Calculations on the etch step (*Ge)2(*GeH)Ge(SH) + HF(g) → (*Ge)(*GeH)GeF(SH) + *GeH (HF breaking the Ge-Ge back bond) on Ge(100)-(2×1):H,SH in which every dimer carries one SH and one H and every SH sits on the same side of the row (site Ge starting with bonds to S at 2.26 Å and to Ge at 2.45, 2.46, 2.50 Å, 1.28 nm² cell) with rev-vdW-DF2//r²SCAN+rVV10 (remark: r2SCAN+rVV10 missed its lab check on barriers; a lower path may exist) yield an intrinsic barrier from the adsorbed state of 1.80 eV, a transition-state energy vs. reactants at infinite separation of 1.35 eV and an activation energy of the reverse reaction of 0.92 eV.